Relaxed structures from a DFT study of interstitial H near the interface of ZrO2/SiO2 on Si(001)

They can include metastable forms and reference structures, such as a clean host or a free molecule. Learned potentials proposed many of the starting structures, and made any amorphous part.

A periodic cell (H5O130Si122Zr33, charge +1), relaxed in r2SCAN:
290
Lattice="10.8885 0 0 0 10.8885 0 1.0815 -0.3679 38.1182" pbc="T T T"
O 2.87 2.724 0.124
O 8.327 8.102 0.2
Si 4.04 3.856 0.318
Si 9.461 9.265 0.3
Si 4.106 9.383 0.446
Si 1.614 1.729 0.452
Si 7.201 6.972 0.525
Si 2.003 7.056 0.452
Si 7.509 1.798 0.591
Si 9.183 3.577 0.629
Si 2.838 0.049 1.647
Si 0.238 8.156 1.593
Si 8.482 0.02 1.739
Si 5.68 2.783 1.682
Si 8.311 5.385 1.822
Si 3.035 5.455 1.761
Si 5.638 8.197 1.771
Si 0.11 2.766 1.871
Si 4.276 1.382 3.008
Si 9.781 6.793 3.034
Si 1.536 9.539 3.038
Si 1.56 4.154 3.105
Si 7.036 9.575 3.077
Si 9.789 1.297 3.215
Si 6.931 4.107 3.188
Si 4.35 6.807 3.161
Si 5.634 0.031 4.416
Si 2.932 2.739 4.41
Si 2.917 8.191 4.419
Si 8.404 8.17 4.403
Si 0.258 -0.044 4.526
Si 8.355 2.708 4.466
Si 0.216 5.492 4.474
Si 5.65 5.469 4.567
Si 1.609 1.376 5.823
Si 6.987 1.367 5.812
Si 4.254 4.084 5.834
Si 9.736 4.092 5.807
Si 1.572 6.848 5.815
Si 7.06 6.84 5.839
Si 4.289 9.546 5.796
Si 9.737 9.502 5.827
Si 8.365 0 7.146
Si 2.954 0.02 7.193
Si 0.217 2.732 7.166
Si 5.641 2.733 7.17
Si 2.914 5.475 7.168
Si 8.396 5.453 7.196
Si 0.209 8.163 7.195
Si 5.665 8.195 7.172
Si 9.72 1.364 8.51
Si 1.565 4.119 8.526
Si 7.002 4.086 8.531
Si 4.297 6.812 8.527
Si 1.573 9.532 8.533
Si 7.031 9.551 8.538
Si 4.318 1.383 8.556
Si 9.748 6.811 8.57
Si 5.697 0.029 9.903
Si 11.059 -0.017 9.865
Si 8.35 2.711 9.886
Si 2.959 2.788 9.871
Si 5.652 5.449 9.897
Si 11.101 5.447 9.92
Si 2.953 8.183 9.892
Si 8.371 8.181 9.912
Si 1.565 1.384 11.109
Si 9.687 4.088 11.231
Si 4.357 9.539 11.232
Si 7.03 1.363 11.323
Si 4.321 4.108 11.309
Si 1.587 6.824 11.255
Si 6.993 6.82 11.259
Si 9.708 9.541 11.304
Si 2.971 0.09 12.437
Si 11.063 2.66 12.47
Si 2.968 5.517 12.641
Si 8.344 5.466 12.613
Si 11.112 8.179 12.616
Si 8.332 -0.033 12.735
Si 5.681 2.732 12.696
Si 5.683 8.186 12.667
Si 1.532 4.044 13.749
Si 1.673 9.613 13.782
Si 4.283 1.314 13.97
Si 9.788 1.331 13.968
Si 9.736 6.821 13.972
Si 7.018 4.125 14.068
Si 4.257 6.92 14.082
Si 7.002 9.488 14.193
Si 2.628 2.519 15.102
Si 10.944 5.189 15.112
Si 0.563 0.19 15.201
Si 8.735 2.978 15.23
Si 5.854 5.77 15.349
Si 3.281 8.771 15.255
Si 5.094 10.402 15.282
Si 8.24 7.854 15.497
O 1.572 1.395 15.658
O 9.852 4.091 15.728
O 7.062 6.77 15.811
H 0.849 5.819 16.192
O 3.066 3.34 16.439
O 8.18 2.207 16.563
O 11.198 10.247 16.599
H 5.367 -0.054 16.684
O 2.485 8.637 16.719
O 5.113 5.414 16.76
O 8.907 8.116 16.987
Si 1.284 9.356 17.562
Si 2.594 3.394 17.983
O 6.481 3.57 17.959
O 10.026 5.929 18.019
Si 7.867 2.74 18.055
O 1.071 3.991 18.104
Si 5.309 4.664 18.165
Si 9.782 7.52 18.224
O 11.222 8.254 18.27
O 2.672 1.909 18.597
O 9.231 3.492 18.556
O 3.825 4.218 18.679
Si 10.509 4.516 18.665
O 1.975 10.258 18.717
O 7.474 1.528 19.026
O 5.926 5.601 19.34
Si 2.068 0.761 19.536
O 9 7.753 19.662
O 0.569 1.266 19.93
O 6.652 10.114 20.029
O 10.748 4.775 20.242
Si 7.541 0.573 20.306
O 9.128 0.253 20.512
Si 6.375 5.211 20.846
O 2.946 0.577 20.884
Si 10.402 1.03 21.103
O 7.831 4.579 21.125
Si 9.2 8.017 21.252
Zr 5.971 8.823 21.34
O 5.301 4.155 21.489
O 6.348 6.672 21.572
O 10.38 8.978 21.606
O 7.079 1.235 21.702
O 3.266 5.757 21.739
Zr 9.736 4.481 21.845
O 10.036 2.416 21.933
O 4.125 8.241 21.984
O 9.343 6.619 22.125
O 7.853 8.599 22.069
O 2.861 3.145 22.201
Si 3.908 4.36 22.246
O 1.532 7.66 22.245
O 11.077 0.295 22.391
Si 3.008 7.172 22.46
O 5.342 10.317 22.632
Zr 3.164 1.025 22.794
O 11.309 4.818 23.205
Zr 0.678 9.226 23.182
Zr 7.588 6.639 23.377
O 2.572 9.961 23.367
Zr 6.588 0.864 23.596
O 4.895 1.964 23.673
O 1.629 1.812 23.83
O 3.873 4.579 23.909
O 6.474 5.013 23.922
Zr 10.441 1.546 24.019
O 8.865 4.875 24.001
O 8.42 2.004 24.083
O 3.333 7.187 24.132
O 5.886 7.618 24.127
Zr 1.865 3.832 24.219
Zr 4.433 9.199 24.206
Zr 10.426 6.02 24.816
O 11.457 7.839 24.773
O 10.635 10.615 24.829
O 8.723 7.457 24.863
O 6.252 10.143 24.955
Zr 7.534 3.624 25.13
Zr 5.038 5.936 25.072
O 3.733 0.309 25.187
O 10.988 3.097 25.331
O 6.594 1.676 25.64
O 1.381 5.472 25.563
Zr 4.544 2.209 25.819
O 2.718 3.04 26.002
O 5.603 4.017 26.056
Zr 2.129 7.32 26.112
O 3.723 8.745 26.133
O 6.7 6.277 26.448
O 3.757 6.012 26.626
O 8.604 9.765 26.625
O 9.779 5.998 26.707
Zr 6.806 -0.225 26.843
Zr 8.301 7.586 26.872
Zr 10.523 10.421 26.897
O 1.482 0.793 27.001
O 8.007 3.745 27.047
O 1.289 9.131 27.003
Zr 3.047 10.463 27.018
O 9.936 1.47 27.145
Zr 0.934 2.744 27.221
O 4.725 0.887 27.478
O 6.476 8.836 27.691
Zr 6.508 4.905 28.014
O 9.986 7.95 28.143
O 1.873 6.85 28.182
O 7.279 1.118 28.328
O 10.401 3.928 28.344
Zr 8.901 2.482 28.546
O 2.239 3.764 28.471
O 4.899 3.656 28.593
Zr 3.365 5.466 28.575
O 8.027 6.181 28.687
Zr 9.967 5.881 28.89
O 5.196 6.388 28.988
O 2.822 9.64 29.007
O 10.616 10.341 29.031
Zr 0.847 8.524 29.127
Zr 5.61 1.861 29.355
O 0.879 1.866 29.537
Zr 5.77 8.328 29.531
O 7.298 3.454 29.567
O 5.402 10.487 29.845
O 3.715 1.489 30.046
O 11.061 6.976 30.296
Zr 2.331 2.933 30.352
O 9.246 1.869 30.467
O 2.879 5.157 30.529
O 7.376 8.203 30.557
Zr 3.577 10.344 30.685
Zr 10.87 0.482 30.77
O 9.547 4.678 30.947
O 4.426 8.465 31.101
O 0.979 9.389 31.059
O 5.832 2.51 31.431
Zr 7.919 3.253 31.576
O 1.945 0.901 31.809
O 1.061 3.722 31.832
Si 7.685 8.413 32.127
Si 10.582 4.527 32.166
O 3.508 3.418 32.259
O 7.051 4.95 32.261
Zr 11.143 7.931 32.336
O 9.147 7.858 32.407
O 9.845 0.047 32.47
Zr 2.538 5.254 32.489
O 2.415 7.265 32.496
O 7.415 9.956 32.508
Si 4.832 2.628 32.709
O 7.806 1.714 32.823
O 11.269 5.841 32.821
O 3.212 9.872 32.906
O 6.486 7.594 32.96
Si 8.375 0.24 33.12
O 4.254 1.164 33.128
Si 2.749 0.512 33.186
O 4.708 5.951 33.166
Zr 4.116 8.014 33.166
O 9.783 3.612 33.28
Si 6.365 5.939 33.298
O 5.424 3.349 34.056
O 11.159 8.769 34.139
O 1.938 0.793 34.522
O 8.219 0.069 34.743
O 2.489 5.183 34.712
O 7.172 5.836 34.709
Si 9.963 3.449 34.938
O 3.418 7.641 35.037
H 2.871 4.392 35.144
O 11.499 2.897 35.285
O 8.764 2.513 35.442
O 9.232 7.475 35.436
O 3.414 2.696 35.514
O 9.622 4.923 35.494
Si 5.106 2.823 35.583
Si 10.715 8.165 35.562
O 6.163 1.579 35.72
Si 1.927 1.948 35.659
Si 8.464 6.066 35.686
Si 2.439 6.55 35.713
Si 7.785 1.247 35.762
O 11.794 6.981 35.858
O 5.424 3.832 36.818
O 10.812 9.217 36.814
O 1.893 1.244 37.105
O 2.829 5.913 37.139
O 7.842 6.002 37.179
O 8.135 0.792 37.257
H 5.823 9.577 37.34
H 10.737 3.633 37.413
O 4.1 7.877 38.087

A periodic cell (H5O130Si122Zr33, net moment 1 μB), relaxed in r2SCAN:
290
Lattice="10.8885 0 0 0 10.8885 0 1.0815 -0.3679 38.1182" pbc="T T T"
O 2.844 2.734 0.157
O 8.311 8.103 0.214
Si 4.028 3.855 0.317
Si 9.436 9.277 0.305
Si 1.595 1.727 0.461
Si 7.189 6.97 0.531
Si 1.986 7.055 0.462
Si 4.093 9.38 0.46
Si 7.498 1.791 0.61
Si 9.169 3.568 0.649
Si 0.221 8.161 1.594
Si 2.823 0.048 1.656
Si 5.663 2.779 1.687
Si 8.467 0.017 1.763
Si 8.297 5.383 1.83
Si 3.025 5.453 1.766
Si 5.625 8.191 1.782
Si 0.096 2.757 1.889
Si 4.264 1.378 3.017
Si 9.769 6.792 3.039
Si 1.52 9.535 3.045
Si 1.551 4.151 3.113
Si 7.021 9.568 3.093
Si 9.777 1.291 3.235
Si 6.917 4.101 3.195
Si 4.336 6.801 3.171
Si 5.619 0.025 4.424
Si 2.92 2.734 4.417
Si 2.902 8.187 4.424
Si 8.392 8.162 4.412
Si 8.34 2.704 4.473
Si 0.204 5.487 4.477
Si 0.248 10.837 4.538
Si 5.637 5.464 4.573
Si 1.599 1.37 5.832
Si 6.974 1.361 5.82
Si 4.243 4.077 5.841
Si 9.723 4.087 5.812
Si 1.56 6.842 5.821
Si 7.048 6.832 5.847
Si 4.274 9.539 5.803
Si 9.726 9.493 5.836
Si 2.943 0.014 7.2
Si 8.353 -0.007 7.151
Si 0.204 2.726 7.17
Si 5.629 2.726 7.175
Si 8.385 5.445 7.201
Si 2.901 5.468 7.171
Si 5.652 8.187 7.176
Si 11.086 8.154 7.201
Si 9.708 1.357 8.514
Si 1.553 4.112 8.531
Si 6.991 4.077 8.537
Si 4.285 6.805 8.531
Si 1.561 9.523 8.539
Si 7.019 9.543 8.543
Si 4.307 1.375 8.563
Si 9.736 6.802 8.576
Si 5.686 0.02 9.908
Si 11.048 -0.025 9.867
Si 8.339 2.702 9.89
Si 2.947 2.78 9.874
Si 5.64 5.441 9.9
Si 11.089 5.438 9.925
Si 2.942 8.175 9.895
Si 8.359 8.172 9.916
Si 1.554 1.375 11.113
Si 9.676 4.077 11.237
Si 4.346 9.53 11.238
Si 7.02 1.354 11.328
Si 4.31 4.099 11.312
Si 1.577 6.815 11.258
Si 6.982 6.81 11.263
Si 9.697 9.532 11.307
Si 2.959 0.079 12.442
Si 11.054 2.649 12.474
Si 2.958 5.508 12.645
Si 8.331 5.454 12.617
Si 11.102 8.169 12.619
Si 8.322 -0.044 12.738
Si 5.67 2.723 12.699
Si 5.673 8.176 12.672
Si 1.524 4.034 13.752
Si 1.661 9.602 13.789
Si 4.272 1.303 13.972
Si 9.779 1.318 13.972
Si 9.726 6.808 13.973
Si 7.005 4.114 14.076
Si 4.246 6.912 14.088
Si 6.994 9.476 14.198
Si 2.619 2.51 15.109
Si 10.934 5.177 15.115
Si 0.552 0.177 15.211
Si 8.724 2.962 15.233
Si 3.27 8.764 15.264
Si 5.085 10.393 15.285
Si 5.84 5.76 15.358
Si 8.234 7.839 15.501
O 1.56 1.386 15.654
O 9.841 4.078 15.721
O 7.052 6.76 15.81
H 0.841 5.806 16.192
O 3.056 3.324 16.446
O 8.175 2.185 16.563
O 11.195 10.241 16.612
H 5.359 -0.061 16.685
O 2.48 8.636 16.728
O 5.095 5.415 16.767
O 8.908 8.096 16.984
Si 1.28 9.351 17.582
O 6.479 3.571 17.925
Si 2.587 3.37 17.995
O 10.029 5.909 18.011
Si 7.856 2.727 18.056
O 1.064 3.969 18.11
Si 5.302 4.653 18.169
Si 9.779 7.498 18.229
O 11.217 8.239 18.27
O 9.223 3.475 18.547
O 2.674 1.885 18.602
O 3.82 4.199 18.68
Si 10.502 4.497 18.677
O 1.972 10.247 18.737
O 7.436 1.524 19.021
O 5.921 5.579 19.346
Si 2.079 0.748 19.57
O 8.988 7.723 19.654
O 0.582 1.263 19.949
O 6.655 10.086 20.002
O 10.734 4.762 20.247
Si 7.541 0.544 20.288
O 9.138 0.245 20.444
O 2.956 0.569 20.91
Si 6.37 5.194 20.857
Si 10.386 1.018 21.096
O 7.825 4.556 21.118
Si 9.193 7.997 21.247
Zr 5.963 8.811 21.336
O 5.296 4.139 21.498
O 6.346 6.655 21.573
O 10.387 8.951 21.569
O 7.109 1.191 21.694
O 3.264 5.73 21.764
O 10.017 2.404 21.919
Zr 9.726 4.465 21.863
O 4.114 8.217 21.96
O 9.331 6.603 22.124
O 7.853 8.589 22.06
O 2.858 3.129 22.22
O 1.522 7.634 22.24
Si 3.912 4.337 22.276
O 11.016 0.268 22.395
Si 3 7.155 22.462
O 5.36 10.283 22.616
Zr 3.178 1.024 22.845
O 11.295 4.808 23.206
Zr 0.667 9.209 23.169
O 2.552 9.939 23.348
Zr 7.576 6.632 23.385
Zr 6.604 0.841 23.594
O 4.95 1.968 23.626
O 1.591 1.798 23.825
O 3.876 4.549 23.939
O 6.458 5.008 23.934
Zr 10.42 1.531 24.023
O 8.848 4.868 24.001
O 8.41 2.004 24.075
O 3.324 7.179 24.131
O 5.876 7.61 24.12
Zr 1.853 3.813 24.232
Zr 4.417 9.196 24.202
Zr 10.414 6.01 24.818
O 11.44 7.834 24.763
O 10.62 10.602 24.832
O 8.711 7.457 24.861
O 6.233 10.131 24.959
O 3.723 0.317 25.111
Zr 7.501 3.608 25.136
Zr 5.029 5.938 25.089
O 10.958 3.1 25.33
O 6.585 1.671 25.636
O 1.367 5.478 25.562
Zr 4.502 2.209 25.771
O 2.667 3.054 26.027
O 5.59 4.038 26.1
Zr 2.111 7.331 26.113
O 3.713 8.752 26.126
O 6.679 6.299 26.457
O 3.736 6.029 26.634
O 8.578 9.773 26.624
O 9.765 6.005 26.709
Zr 6.756 -0.213 26.845
Zr 8.28 7.606 26.869
Zr 10.497 10.416 26.893
O 1.449 0.801 27.006
O 7.993 3.752 27.048
O 1.269 9.136 26.997
Zr 3.042 10.499 26.988
O 9.91 1.472 27.142
Zr 0.909 2.75 27.217
O 4.748 0.85 27.47
O 6.472 8.834 27.706
Zr 6.485 4.906 28.017
O 9.97 7.968 28.132
O 1.839 6.851 28.181
O 7.276 1.117 28.334
O 10.377 3.935 28.35
Zr 8.88 2.485 28.538
O 2.203 3.784 28.479
Zr 3.355 5.472 28.575
O 4.856 3.705 28.655
O 8.014 6.187 28.69
Zr 9.951 5.893 28.872
O 5.178 6.409 28.997
O 2.806 9.642 28.993
O 10.601 10.345 29.036
Zr 0.838 8.53 29.116
Zr 5.586 1.853 29.318
O 0.857 1.879 29.547
Zr 5.762 8.339 29.534
O 7.276 3.455 29.563
O 5.382 10.487 29.856
O 3.686 1.484 30.018
Zr 2.323 2.944 30.339
O 11.023 6.994 30.298
O 9.222 1.864 30.47
O 2.832 5.193 30.53
O 7.364 8.212 30.574
Zr 3.546 10.347 30.67
Zr 10.855 0.485 30.759
O 9.535 4.653 30.968
O 4.411 8.474 31.116
O 0.982 9.39 31.056
O 5.838 2.463 31.429
Zr 7.901 3.236 31.562
O 1.931 0.899 31.803
O 1.072 3.714 31.856
Si 7.668 8.412 32.143
O 3.535 3.431 32.219
Si 10.587 4.518 32.169
O 7.026 4.935 32.266
Zr 11.128 7.929 32.322
O 9.13 7.859 32.432
O 9.838 0.023 32.463
Zr 2.557 5.259 32.486
O 2.405 7.272 32.49
O 7.397 9.953 32.542
Si 4.832 2.616 32.697
O 11.258 5.845 32.809
O 7.828 1.719 32.855
O 3.184 9.873 32.933
O 6.465 7.582 32.969
Si 8.379 0.233 33.128
O 4.225 1.168 33.128
Si 2.722 0.516 33.184
O 4.682 5.942 33.188
Zr 4.095 8.025 33.156
O 9.819 3.608 33.312
Si 6.344 5.926 33.304
O 5.431 3.337 34.043
O 11.159 8.747 34.15
O 1.879 0.817 34.506
O 2.352 5.216 34.721
O 7.168 5.824 34.712
O 8.26 0.056 34.757
Si 10.003 3.466 34.955
O 3.401 7.616 35.041
H 1.75 4.528 35.067
O 11.605 3.02 35.305
O 9.215 7.48 35.45
O 8.879 2.469 35.492
O 3.492 2.558 35.538
O 9.625 4.929 35.516
Si 5.132 2.813 35.573
Si 10.692 8.184 35.578
O 6.235 1.604 35.714
Si 1.981 1.943 35.667
Si 8.454 6.068 35.69
Si 2.406 6.567 35.736
Si 7.84 1.237 35.773
O 11.774 7.03 35.964
O 5.43 3.815 36.825
O 10.754 9.258 36.822
O 1.868 1.245 37.116
O 2.808 5.911 37.154
O 7.832 6.001 37.186
O 8.15 0.771 37.277
H 10.73 3.615 37.433
H 5.813 9.576 37.357
O 4.086 7.875 38.1

A periodic cell (H5O130Si122Zr33, net moment 1 μB), relaxed in r2SCAN:
290
Lattice="10.8885 0 0 0 10.8885 0 1.0815 -0.3679 38.1182" pbc="T T T"
O 2.877 2.708 0.164
O 8.331 8.095 0.212
Si 4.049 3.843 0.303
Si 9.461 9.264 0.313
Si 1.994 7.033 0.377
Si 4.107 9.36 0.432
Si 1.619 1.71 0.458
Si 7.219 6.951 0.531
Si 7.52 1.785 0.6
Si 9.19 3.567 0.643
Si 2.845 0.026 1.644
Si 0.252 8.137 1.571
Si 5.685 2.771 1.68
Si 3.029 5.451 1.725
Si 8.485 0.01 1.757
Si 8.32 5.369 1.84
Si 5.64 8.176 1.762
Si 0.118 2.749 1.879
Si 4.285 1.362 3.003
Si 9.797 6.783 3.031
Si 1.541 9.516 3.031
Si 1.573 4.147 3.094
Si 4.344 6.787 3.145
Si 7.036 9.555 3.078
Si 9.796 1.285 3.226
Si 6.933 4.088 3.194
Si 5.638 0.013 4.417
Si 2.939 2.724 4.402
Si 2.923 8.172 4.416
Si 8.412 8.153 4.401
Si 8.36 2.693 4.474
Si 0.228 5.476 4.471
Si 0.267 10.824 4.525
Si 5.646 5.454 4.561
Si 6.993 1.347 5.816
Si 1.618 1.359 5.819
Si 4.26 4.065 5.834
Si 9.745 4.078 5.808
Si 1.581 6.83 5.816
Si 7.064 6.821 5.834
Si 4.294 9.527 5.796
Si 9.745 9.484 5.828
Si 2.962 0.004 7.193
Si 8.373 -0.018 7.15
Si 0.226 2.714 7.166
Si 5.648 2.715 7.172
Si 8.402 5.436 7.195
Si 2.921 5.455 7.17
Si 0.216 8.144 7.197
Si 5.673 8.177 7.172
Si 9.729 1.346 8.512
Si 1.573 4.099 8.53
Si 7.011 4.067 8.533
Si 4.307 6.793 8.528
Si 1.581 9.514 8.534
Si 7.039 9.531 8.542
Si 4.326 1.364 8.56
Si 9.755 6.792 8.573
Si 5.705 0.01 9.908
Si 11.069 -0.036 9.867
Si 8.36 2.692 9.889
Si 2.968 2.769 9.876
Si 5.662 5.431 9.899
Si 11.108 5.428 9.924
Si 2.963 8.165 9.893
Si 8.38 8.161 9.917
Si 1.576 1.363 11.115
Si 9.696 4.066 11.239
Si 4.365 9.519 11.239
Si 7.04 1.344 11.327
Si 4.331 4.09 11.314
Si 1.598 6.806 11.257
Si 7.002 6.799 11.265
Si 9.719 9.522 11.307
Si 2.978 0.068 12.447
Si 11.077 2.638 12.477
Si 8.35 5.442 12.62
Si 2.98 5.501 12.647
Si 11.125 8.159 12.62
Si 8.344 -0.053 12.738
Si 5.692 2.714 12.702
Si 5.693 8.166 12.675
Si 1.548 4.024 13.754
Si 1.681 9.591 13.797
Si 4.294 1.294 13.974
Si 9.801 1.307 13.973
Si 9.749 6.797 13.971
Si 7.023 4.105 14.081
Si 4.266 6.905 14.094
Si 7.017 9.466 14.198
Si 2.643 2.502 15.114
Si 10.959 5.169 15.115
Si 0.573 0.168 15.221
Si 8.746 2.952 15.233
Si 3.292 8.758 15.274
Si 5.11 10.385 15.287
Si 5.859 5.753 15.367
Si 8.26 7.829 15.5
O 1.582 1.379 15.65
O 9.864 4.069 15.714
O 7.076 6.751 15.804
H 0.869 5.798 16.19
O 3.081 3.312 16.451
O 8.202 2.174 16.561
O 11.222 10.238 16.623
H 5.388 -0.066 16.686
O 2.507 8.639 16.738
O 5.115 5.422 16.778
O 8.94 8.084 16.977
Si 1.306 9.351 17.6
O 6.509 3.577 17.904
Si 2.613 3.356 18.004
O 10.059 5.895 18
Si 7.877 2.721 18.052
O 1.089 3.955 18.11
Si 5.329 4.648 18.176
Si 9.807 7.483 18.226
O 11.243 8.229 18.271
O 9.248 3.463 18.545
O 2.704 1.871 18.608
O 3.847 4.189 18.681
Si 10.527 4.486 18.68
O 1.995 10.243 18.756
O 7.433 1.519 19.008
O 5.949 5.563 19.358
Si 2.115 0.744 19.598
O 9.005 7.701 19.643
O 0.62 1.268 19.97
O 6.688 10.062 19.974
O 10.758 4.761 20.246
Si 7.576 0.519 20.257
O 9.179 0.238 20.373
O 2.983 0.573 20.937
Si 6.4 5.186 20.872
Si 10.395 1.013 21.087
O 7.856 4.556 21.134
Si 9.228 7.99 21.233
Zr 5.995 8.802 21.326
O 5.326 4.133 21.516
O 10.44 8.931 21.52
O 6.374 6.656 21.575
O 7.179 1.15 21.677
O 3.308 5.715 21.808
O 10.022 2.402 21.903
Zr 9.767 4.466 21.877
O 4.14 8.211 21.978
O 7.891 8.593 22.046
O 9.362 6.607 22.126
O 2.871 3.135 22.23
O 1.549 7.618 22.241
Si 3.948 4.317 22.31
O 10.962 0.245 22.402
Si 3.026 7.146 22.476
O 5.407 10.263 22.604
Zr 3.192 1.066 22.89
O 11.321 4.806 23.221
Zr 0.688 9.202 23.153
O 2.558 9.932 23.345
Zr 7.609 6.646 23.388
O 5.033 1.975 23.524
Zr 6.648 0.835 23.571
O 1.537 1.796 23.807
O 6.483 5.033 23.939
Zr 10.41 1.529 24.022
O 3.931 4.502 23.984
O 8.872 4.887 24.01
O 8.415 2.033 24.061
O 3.348 7.171 24.144
O 5.898 7.625 24.117
Zr 4.434 9.195 24.167
Zr 1.876 3.773 24.272
Zr 10.449 6.01 24.827
O 11.465 7.833 24.755
O 10.613 10.603 24.843
O 8.733 7.472 24.871
O 6.221 10.145 24.955
O 3.714 0.372 25.06
Zr 7.518 3.626 25.126
Zr 5.048 5.963 25.1
O 10.947 3.111 25.354
O 6.578 1.697 25.602
Zr 4.486 2.316 25.616
O 1.39 5.487 25.59
O 2.647 3.063 26.098
O 5.616 4.08 26.105
Zr 2.13 7.344 26.121
O 3.697 8.809 26.096
O 6.692 6.348 26.467
O 8.566 9.789 26.644
O 9.793 6.05 26.73
O 3.769 6.079 26.657
Zr 6.738 -0.174 26.822
Zr 8.296 7.625 26.873
Zr 10.49 10.434 26.891
Zr 3.044 10.555 26.946
O 1.434 0.822 27.018
O 7.997 3.789 27.04
O 1.263 9.152 26.996
O 9.89 1.487 27.154
Zr 0.895 2.782 27.242
O 4.706 0.902 27.418
O 6.426 8.888 27.696
Zr 6.478 4.95 28.013
O 1.844 6.879 28.206
O 9.982 7.992 28.178
O 7.235 1.158 28.319
O 10.346 3.968 28.361
Zr 8.846 2.52 28.511
O 2.16 3.85 28.521
O 4.851 3.737 28.618
Zr 3.359 5.496 28.623
O 8.036 6.202 28.699
Zr 9.965 5.922 28.892
O 5.202 6.45 29.001
O 2.82 9.689 28.951
O 10.61 10.378 29.034
Zr 0.859 8.559 29.104
Zr 5.535 1.891 29.275
Zr 5.714 8.396 29.514
O 11.705 1.965 29.584
O 7.249 3.494 29.552
O 5.337 10.55 29.845
O 3.636 1.542 29.994
Zr 2.308 3.024 30.38
O 11.052 7.028 30.369
O 9.179 1.886 30.456
O 7.331 8.295 30.536
O 3.005 5.149 30.567
Zr 3.504 10.404 30.649
Zr 10.828 0.545 30.735
O 9.533 4.665 30.993
O 1.032 9.475 31.025
O 4.361 8.529 31.11
O 5.838 2.436 31.406
Zr 7.876 3.244 31.534
O 1.89 0.987 31.825
O 1.116 4.002 31.904
Si 7.653 8.504 32.098
O 3.543 3.323 32.245
Si 10.533 4.541 32.227
O 7.06 4.96 32.274
Zr 11.137 8.077 32.286
O 9.146 8.031 32.358
O 9.83 0.055 32.451
O 2.332 7.201 32.481
O 7.357 10.033 32.526
Zr 2.81 5.198 32.649
Si 4.859 2.519 32.696
O 7.816 1.763 32.865
O 6.502 7.631 32.942
O 3.043 9.864 32.91
Si 8.373 0.278 33.12
O 4.239 1.065 33.093
O 10.81 5.959 33.062
Zr 3.986 8.066 33.148
Si 2.68 0.528 33.182
O 4.743 5.97 33.18
O 9.861 3.519 33.318
Si 6.404 5.994 33.284
O 5.433 3.267 34.035
H 10.678 5.876 34.028
O 11.16 8.79 34.155
O 1.889 0.816 34.526
O 2.305 5.228 34.578
O 7.185 5.869 34.711
O 8.282 0.097 34.75
Si 9.995 3.419 34.974
O 3.358 7.621 35.01
O 11.506 2.889 35.371
O 9.666 4.957 35.418
O 9.228 7.496 35.439
O 3.481 2.549 35.544
O 8.765 2.553 35.523
Si 5.113 2.781 35.576
Si 2.372 6.465 35.622
Si 10.713 8.2 35.579
O 6.196 1.554 35.74
Si 1.958 1.954 35.682
Si 8.475 6.079 35.681
Si 7.813 1.248 35.781
O 11.747 6.992 35.891
O 5.444 3.797 36.812
O 10.791 9.25 36.834
O 1.89 1.228 37.128
O 2.804 5.893 37.081
O 7.892 5.959 37.184
O 8.166 0.763 37.271
H 5.836 9.569 37.341
H 10.732 3.656 37.435
O 4.109 7.857 38.059
